Calculated properties

Q: What does SevenNet-0+D3(BJ) (machine-learned potential) give for SrTiF₅ (C2/c)?
A: The formation energy from the elements is -3.55 eV atom⁻¹.

Task: estimate the GGA-PBEsol result for LiScSTe (P3m1).
Answer: formation energy from the elements -1.43 eV atom⁻¹